Calculated properties

| crystal | space group | method | mean distance between the silicon site and the 4 closest atoms [Å] |
|---|---|---|---|
| SrMg3SiN4 | Cm | r2SCAN | 1.820 |